Simulation summary

TiBrCl (space group Pmn21) was studied in r2SCAN+U+rVV10, where its electron mass (along a) equals 3.5 m_e and its electron mass (along b) equals 4.8 m_e.

diphosphorus triselenide (P2Se3) (space group P21/c, monoclinic) was studied in r2SCAN+rVV10, where its electron mass (along b) equals 1.1 m_e, its electron mass (at 34° from [101]) equals 1.2 m_e and its electron mass (at 18° from [10−1]) equals 2.0 m_e.

SrZn(AsO4)(OH) (space group P212121, orthorhombic) was studied in DFT (r2SCAN), where its electron mass (along a) equals 0.39 m_e, its electron mass (along b) equals 0.42 m_e and its electron mass (along c) equals 0.43 m_e.

Within r2SCAN+U+rVV10, α-molybdenum dichloride is found to have an electron mass (along c) of 19 m_e and an electron mass (along b) of 21 m_e.

Within r2SCAN+rVV10, NaLi2AsSe4 (space group I-42m, tetragonal) is found to have an electron mass (in the ab plane) of 0.55 m_e and an electron mass (along c) of 0.46 m_e.

Na2Y3AgSe6 (space group C2/m, monoclinic) was studied in r2SCAN+rVV10, where its electron mass (at 2° from a) equals 0.54 m_e, its electron mass (along b) equals 0.56 m_e and its electron mass (at 2° from the normal to the ab plane) equals 0.76 m_e.

aluminum fluoride oxide (AlOF) (space group Pmmn, orthorhombic) was studied in r2SCAN+rVV10, where its electron mass (along a) equals 0.45 m_e, its electron mass (along c) equals 0.49 m_e and its electron mass (along b) equals 0.52 m_e.

Within r2SCAN+rVV10, C9H13N5O6 (space group P-1) is found to have an electron mass (at 6° from a) of 2.5 m_e, an electron mass (at 12° from the normal to the ab plane) of 12 m_e and an electron mass (at 13° from the normal to the ac plane) of 41 m_e.

Within DFT (r2SCAN), zirconium molybdenum phosphate (Zr2MoO4(PO4)2) (space group Pbcn, orthorhombic) is found to have an electron mass (along c) of 1.2 m_e, an electron mass (along b) of 32 m_e and an electron mass (along a) of 46 m_e.

Within DFT (r2SCAN), Na2SmSbS4 (space group P2/m, monoclinic) is found to have an electron mass (along b) of 0.20 m_e, an electron mass (at 2° from a) of 0.64 m_e and an electron mass (at 2° from the normal to the ab plane) of 1.0 m_e.

SrAg2Te2 (space group C2/c, monoclinic) was studied in r2SCAN+rVV10, where its electron mass (at 11° from [101]) equals 0.25 m_e, its electron mass (at 25° from a) equals 0.48 m_e and its electron mass (along b) equals 0.66 m_e.

Within DFT (r2SCAN), BYF (BaY2F8) (space group I-42m, tetragonal) is found to have an electron mass (in the ab plane) of 0.56 m_e and an electron mass (along c) of 0.58 m_e.

Co2MnO6 (space group P-1) was studied in r2SCAN+U+rVV10, where its electron mass (at 5° from a) equals 3.7 m_e, its electron mass (at 5° from the normal to the ab plane) equals 5.7 m_e and its electron mass (at 4° from b) equals 19 m_e.

Within DFT (r2SCAN), RbPd(SO4)2 (space group C2/m, monoclinic) is found to have an electron mass (along b) of 0.82 m_e and an electron mass (along a) of 5.8 m_e.

Within DFT (r2SCAN), ilmenite-type CuVO3 (space group R-3) is found to have an electron mass (in the ab plane) of 2.0 m_e and an electron mass (along c) of 5.7 m_e.

Within r2SCAN+rVV10, C6H10N4O4 (space group P-1, triclinic) is found to have an electron mass (at 5° from the normal to the bc plane) of 1.3 m_e and an electron mass (at 2° from b) of 2.0 m_e.

Li4Pa3S8 (space group C2, monoclinic) was studied in DFT (r2SCAN), where its electron mass (along b) equals 26 m_e and its electron mass (at 26° from the normal to the ab plane) equals 40 m_e.

Within r2SCAN+U+rVV10, TlNiInBr6 (space group P312) is found to have an electron mass (in the ab plane) of 6.2 m_e and an electron mass (along c) of 5.0 m_e.

C11H9N5O8 (space group Cc, monoclinic) was studied in r2SCAN+rVV10, where its electron mass (at 11° from the normal to the ab plane) equals 8.2 m_e, its electron mass (along b) equals 27 m_e and its electron mass (at 11° from a) equals 34 m_e.

CoTeBr (space group R3m, rhombohedral) was studied in r2SCAN+rVV10, where its electron mass (in the ab plane) equals 0.72 m_e and its electron mass (along c) equals 1.2 m_e.

Sc2InIO8 (space group Cmmm, orthorhombic) was studied in DFT (r2SCAN), where its electron mass (along a) equals 0.47 m_e, its electron mass (along b) equals 0.54 m_e and its electron mass (along c) equals 0.72 m_e.

Li2GaAlSi2O8·2H2O (space group P21) was studied in DFT (r2SCAN), where its electron mass (along b) equals 0.52 m_e, its electron mass (along [10−1]) equals 0.54 m_e and its electron mass (at 16° from [101]) equals 0.55 m_e.

Within r2SCAN+rVV10, CsAcS2 (space group R-3m, rhombohedral) is found to have an electron mass (in the ab plane) of 0.53 m_e and an electron mass (along c) of 0.58 m_e.

C12H23N2P (space group Cmc21, orthorhombic) was studied in r2SCAN+rVV10, where its electron mass (along c) equals 2.3 m_e, its electron mass (along b) equals 4.7 m_e and its electron mass (along a) equals 9.7 m_e.

Within r2SCAN+rVV10, C14H14Cl2N2OZn (space group P-1, triclinic) is found to have an electron mass (at 12° from a) of 7.9 m_e, an electron mass (at 20° from [01−1]) of 10 m_e and an electron mass (at 10° from [011]) of 44 m_e.

dichloroquinacridone (C20H10Cl2N2O2) (space group P-1, triclinic) was studied in r2SCAN+rVV10, where its electron mass (at 3° from b) equals 1.4 m_e, its electron mass (at 4° from a) equals 3.7 m_e and its electron mass (normal to the ab plane) equals 25 m_e.

Within DFT (r2SCAN), PrCuSe2 (space group P21/c) is found to have an electron mass (at 15° from [101]) of 0.25 m_e, an electron mass (along b) of 0.28 m_e and an electron mass (at 19° from [10−1]) of 1.2 m_e.

Ca2Nb2O7 (space group C2/m) was studied in DFT (r2SCAN), where its electron mass (at 2° from a) equals 1.4 m_e, its electron mass (at 2° from the normal to the ab plane) equals 17 m_e and its electron mass (along b) equals 34 m_e.

Within DFT (r2SCAN), monoclinic erbium oxide hydroxide is found to have an electron mass (along b) of 0.39 m_e, an electron mass (at 2° from the normal to the bc plane) of 0.48 m_e and an electron mass (at 2° from c) of 0.53 m_e.

Within r2SCAN+rVV10, CsCdIrBr6 (space group P312, trigonal) is found to have an electron mass (in the ab plane) of 4.8 m_e and an electron mass (along c) of 4.1 m_e.

NaYSn2Br8 (space group P2/m, monoclinic) was studied in r2SCAN+rVV10, where its electron mass (along [101]) equals 0.25 m_e, its electron mass (at 4° from [10−1]) equals 3.0 m_e and its electron mass (along b) equals 6.0 m_e.

Ag2V2O7 (space group Fdd2, orthorhombic) was studied in DFT (r2SCAN), where its electron mass (along b) equals 6.9 m_e, its electron mass (along c) equals 11 m_e and its electron mass (along a) equals 34 m_e.